According to MACE-MPA-0 (machine-learned potential), ordered W$_{0.5}$Mo$_{0.5}$ (Ama2, orthorhombic) (+1.6% biaxial strain in the (010) plane) has an energy relative to the unstrained cell of 6.573 meV/atom and a mean in-plane stress, positive in tension of 4.081 GPa.

At the MACE-MPA-0+D3(BJ) (machine-learned potential) level, CsReS$_{4}$ (I4$_{1}$/amd, tetragonal) (remark: without LO-TO splitting) shows a highest zone-center phonon of 493 cm-1.

According to DFT-PBEsol, HgZn$_{3}$S$_{3}$Se (P3m1, trigonal) (remark: doubtful) has a static dielectric constant of 11.6.

At the DFT-r2SCAN level, ScNi2O4 (P-1) shows a magnetic moment of 0.14 μB/atom.

At the DFT-r2SCAN level, HfZr$_{2}$TiSi$_{4}$ (Pm, monoclinic) (-1% biaxial strain in the (001) plane) shows an energy relative to the unstrained cell of 3.568 meV/atom and a mean in-plane stress, positive in tension of -3.419 GPa.

At the GW (G0W0@PBE) level, HfGeO$_{4}$ (hafnium germanate) (Cmmm, orthorhombic) shows a theoretical band gap of 3.52 eV.

At the DFT-PBE level, HfZr$_{2}$TiO$_{8}$ (I-42m, tetragonal) (-0.8% uniaxial strain along [001]) shows a mean transverse strain of 0.133 %.

According to DFT-PBEsol, Cu2ZnSnSe4 (I-42m) (+1.6% biaxial strain in the (001) plane) has a strain normal to the (001) plane of -2.083 %.

At the DFT-PBEsol level, Pt$_{3}$PdGe$_{2}$Si$_{2}$ (Pm, monoclinic) (+2% biaxial strain in the (001) plane) shows a lattice constant a of 5.813 Å, a lattice constant b of 3.667 Å, a lattice constant c of 5.896 Å, a density of 11.80 g/cm³, a mean distance to the nearest neighbour of 2.462 Å and a shortest distance from Ge to its first shell of neighbours of 2.495 Å.

At the PET-MAD-S 1.6 (machine-learned potential) level, AgCu$_{5}$Sn$_{2}$ (Pm, monoclinic) shows a shear modulus (Hill average) of 34.02 GPa and a Young's modulus (Hill average) of 92.29 GPa.

At the DFT-PBE level, FeCoNi (P3m1) (+1.5% biaxial strain in the (0001) plane, other dimensions held) shows a mean distance to the nearest neighbour of 2.521 Å, a shortest distance from Ni to its first shell of neighbours of 2.518 Å and a longest distance from Ni to its first shell of neighbours of 2.536 Å.

At the DFT-r2SCAN level, SrCdNi4O8 (Imm2) shows a magnetic moment of 0.00 μB/atom.

At the DFT-PBEsol level, ZnInGaTe$_{4}$ (C2, monoclinic) (-3% biaxial strain in the (001) plane) shows an electron effective mass of 0.29 m_e.

According to MACE-MPA-0 (machine-learned potential), Si$_{2}$CO$_{6}$ (C2, monoclinic) (at 10 GPa) has a volume of 9.7 Å³/atom.

At the DFT-PBE level, Au3Cu4 (Imm2) (remark: doubtful: it includes the strain energy of another functional's geometry) shows a formation energy of 0.00 eV/atom.

At the revPBE level, Ag$_{2}$PdAl (F-43m, cubic) shows a formation energy of -0.25 eV/atom.